Calculated properties

Compound  Space group  measured  Theory  Result
LiMn6Ge4Si2  P6/mmm  -  DFT (r2SCAN)  largest atomic moment 2.46 μB; magnetisation 0.91 T; size of the spin polarisation at Fermi level 22 %; lead of parallel spins over the best other order 16 meV per magnetic atom
NaLiCrO4  Cmcm  -  DFT (PBE)  energy of formation -2.00 eV per atom
Na2BaCoV2O8  P-3  -  r²SCAN+U  lesser of the donor's d share of the valence edge and the acceptor's d share of the conduction edge 46 %
Na3ScF6  Fm-3m  -  DFT (r2SCAN)  energy of formation -3.40 eV per atom
EuSbSiO6  P312  -  DFT (r2SCAN)  density 6.13 g/cm³; cohesive energy 5.43 eV/atom
Re3Se3SBr  P-1  -  hybrid DFT (HSE06)  calculated band gap 1.56 eV
BaAgF4  Cmc21  -  DFT (r2SCAN)  density 5.28 g/cm³; energy above competing phases 20 meV/atom; cohesive energy 4.15 eV/atom
PrPdSn  Pnma  -  DFT (PBE)  energy of formation -0.89 eV per atom
HB3O5  P21  -  DFT (PBE)  calculated least direct gap 7.88 eV
AgBiOSe  P4/nmm  -  hybrid DFT (HSE06)  calculated least direct gap 1.53 eV
MgZnTe2  I-42d  -  DD-r²SCANH with spin-orbit coupling  calculated band gap 3.08 eV
LiMoF4  C2221  -  r²SCAN+U  volume 13.3 Å³ per atom
Rb2As3  Fmmm  -  G0W0 from r²SCAN  least direct gap by G0W0 from r2SCAN 1.56 eV; excess of the least direct gap over the band gap by G0W0 from r2SCAN 0.02 eV
TlCdBr3  Pnma  -  DFT (r2SCAN)  density 6.04 g/cm³; energy above competing phases -12 meV/atom; cohesive energy 2.48 eV/atom
CoSeS  P213  -  DFT (r2SCAN)  largest atomic moment 1.08 μB; magnetisation 0.25 T; size of the spin polarisation at Fermi level 100 %; lead of parallel spins over the best other order 86 meV per magnetic atom
MgF2  I41/amd  MgF2 (P42/mnm): optical gap = 11.8 eV (single crystal, approximate one-photon absorption edge)  hybrid DFT (HSE06)  calculated band gap 9.38 eV